YSI [Pmmn, no. 59] | SCAN+rVV10 | V/N: 34.2 Å³ per atom
CdZn4O5 [R3m] | TPSS (remark: doubtful: it includes the strain energy of another functional's geometry) | formation energy per atom: -1.31 eV atom⁻¹
SiO2 [I-4, no. 82] | HSE06+BSE | lowest direct exciton binding energy: 1.523 eV | real part of the complex refractive index at 589 nm with excitonic effects: 1.481 [observed: SiO2 (quartz, P3121): refractive index = 1.5418 (at 656.3 nm, 293 K); SiO2 (α-quartz, P3121): exciton binding energy = 0.6 eV (single crystal, approximate, absorption edge minus first exciton peak)]
ordered AuBr0.5I0.5 [P-42_1m, no. 113], at 1 GPa | DSH | calculated direct band gap: 2.887 eV